{"formula": "gaseous GaMe(OtBu)", "case": "name: (tert-butoxo)(methyl)gallium", "xc": "binary-encounter-Bethe (BEB) theory on Hartree-Fock orbitals with an ωB97M-V threshold", "remark": "this method missed its lab check", "peak electron-impact total ionization cross section (TICS) [Å²]": 17.9}
{"formula": "gaseous MgCp(tBu)", "case": "name: (tert-butyl)(cyclopentadienyl)magnesium", "xc": "binary-encounter-Bethe (BEB) theory on Hartree-Fock orbitals with an ωB97M-V threshold", "remark": "this method missed its lab check", "peak electron-impact total ionization cross section (TICS) [Å²]": 24.7}
{"formula": "gaseous HfOBr", "case": "name: bromooxohafnium", "xc": "binary-encounter-Bethe (BEB) theory on G0W0 levels//ωB97X-D3(BJ)", "remark": "not checked against measurements", "peak electron-impact total ionization cross section (TICS) [Å²]": 10.9, "electron kinetic energy at the ionisation cross-section peak (E_peak) [eV]": 66}
{"formula": "gaseous HfCl3(acac)", "case": "name: (acetylacetonato)trichlorohafnium", "xc": "binary-encounter-Bethe (BEB) theory on G0W0 levels//ωB97X-D3(BJ)", "remark": "not checked against measurements", "peak electron-impact total ionization cross section (TICS) [Å²]": 29.4, "electron kinetic energy at the ionisation cross-section peak (E_peak) [eV]": 74}
{"formula": "gaseous IrMe(CO)2", "case": "name: dicarbonyl(methyl)iridium", "xc": "binary-encounter-Bethe (BEB) theory on G0W0 levels//ωB97X-D3(BJ)", "remark": "not checked against measurements", "peak electron-impact total ionization cross section (TICS) [Å²]": 16.3, "electron kinetic energy at the ionisation cross-section peak (E_peak) [eV]": 78}